Simulation summary

Calculations on the (1 0 0) face of HfZrMo (space group I4mm, #107) (5.0 Å thick film) with HSE (remark: doubtful: it includes the strain energy of another functional's geometry) yield a surface energy of 1.96 J/m2.
With r²SCAN, we obtain for the (010) surface of NiWO4 (space group P21/c) (7.0 Å film) a largest single-site spin moment (m_max) of 1.661 μB.
Calculations on a neutral Sb vacancy in Sc3Sb2S (space group P-3m1) (24-atom cell) with HSE yield a DOS near EF (about ±0.4 eV) of 0.329 states/eV per atom.
Calculations on the (1 1 0) face of BaB6 (space group Pm-3m, #221) (9.0 Å thick film) with PBEsol+D3 (remark: doubtful: it includes the strain energy of another functional's geometry) yield a surface energy of 3.02 J/m2.
With GGA-PBEsol, we obtain for Cl substituting for Te (site 3 of 6) in a sheet of SnSb3Te6 (1 in 12) (remark: doubtful) an electron work function of 4.77 eV.
Calculations on a S dopant on a N site in Ca2PtAuN (space group P4/mmm, #123) (1 out of 8) with HSE03 yield a DOS near EF (about ±0.4 eV) of 0.350 states/eV per atom.
With r²SCAN, we obtain for the (0001) face of Ta2Mo5 (space group R-3m, #166) (12.8 Å thick film) an electron work function of 3.87 eV.
Calculations on a (001) film of ThN (about 13 Å thick, with Sc for the outermost Th) with GGA-PBEsol yield a mean nearest-neighbor separation of 2.248 angstrom, a height difference Δz between the highest and lowest atoms of 9.655 angstrom and a nearest-neighbor distance between a substituted site and the rest of the film of 2.068 angstrom.
With PBEsol+D3, we obtain for the (11-20) face of Mg2Cd3S3Se2 (space group R3m, #160) (4.1 Å thick film) an ionization energy of 6.01 eV.
Calculations on Zn4SnGe3N8 (space group P1) with GGA-PBEsol yield a hole effective mass mh* harmonically averaged over directions of 0.421 m_e and a mixing energy relative to ZnGeN2 and ZnSnN2 in the Pna21 structure of 10.49 meV/atom.
Calculations on a neutral vacancy on the Zn sublattice (site 3 of 3) in MgCd2Zn3Se6 (space group Cm, #8) (36-atom supercell) with r2SCAN+rVV10 (remark: doubtful: the moment doesn't fit the electron count, so bands are partly filled on this k-mesh) yield a net magnetic moment of the simulation cell (spin only) of 1.218 μB and a largest single-site spin moment (m_max) of 0.181 μB.
With HSE, we obtain for the (0 0 1) face of Pb5SSe2Te2 (space group Immm, #71) (11.0 Å thick film) a surface energy of 0.49 J/m2.
With r2SCAN+rVV10, we obtain for SrCaMg2Co2Ga4 (space group P4/mmm, #123) a net magnetization of 0.22 Bohr magnetons per atom.
Calculations on the (1 1 0) face of MgTaPt2 (space group P4/mmm, #123) (12.1 Å thick film) with HSE (remark: doubtful: it includes the strain energy of another functional's geometry) yield a surface energy of 2.08 J/m2.
Calculations on a neutral Zn interstitial in Zn4SeTe3 (space group P-43m) (32-atom cell, from the pure elements) with r2SCAN+D3(BJ)-ATM+SOC (remark: doubtful: it includes the strain energy of another functional's geometry) yield a formation energy E_f of 2.50 eV.
With vdW-DF-cx, we obtain for a Sc dopant on a Ti site in half-Heusler TiRhSb (1 out of 8) (remark: doubtful) a net magnetic moment of the simulation cell (spin only) of 0.336 μB and a largest single-site spin moment (m_max) of 0.038 μB.
With optPBE-vdW, we obtain for a Cl dopant on an O site (6-fold site) in Sr6NbO8 (space group I4/mmm, #139) (1 out of 16) a DOS near EF (about ±0.4 eV) of 0.459 states/eV per atom.
With MEAM (force field), we obtain for Pd8Al (space group I4/mmm, #139) a G_VRH of 45.57 GPa, a modulus of elasticity (Hill average) of 126.7 GPa, a c11 of 277.0 GPa, a c12 of 123.9 GPa, a c13 of 172.9 GPa and a c33 of 228.9 GPa.
With GGA-PBEsol, we obtain for P substituting for O (site 4 of 4) in Ba2V5O9 (space group P4/mmm) (1 in 18) a ΔE_sub of 6.65 eV.
Calculations on a neutral In antisite on the Hf site (next to 2 Hf, 2 In and 10 Zn) in Hf2Zn3In (space group Fmmm, #69) (36-atom supercell) with HSE yield a DOS near EF (about ±0.4 eV) of 0.352 states/eV per atom.
Calculations on Cs2Zn2STe2 (space group C2/m, #12) with PET-OMat-S (machine-learned potential) yield a softest optical mode frequency at q = 0 (negative if unstable) of 27.95 cm-1.
Calculations on a neutral vacancy on the Cu sublattice in FeB-type YCu (space group Pnma, #62) (32-atom supercell) with GGA-PBEsol yield a DOS near EF (about ±0.4 eV) of 0.816 states/eV per atom.
With HSE12s, we obtain for the (1 1 0) face of GaAsO4 (space group C2221, #20) (5.0 Å thick film) a CBM depth below vacuum of 4.13 eV.
Calculations on the (11-20) surface of CrMo3C2N2 (space group P3m1) (7.0 Å film) with r2SCAN+rVV10 (remark: doubtful) yield an electron work function of 4.19 eV.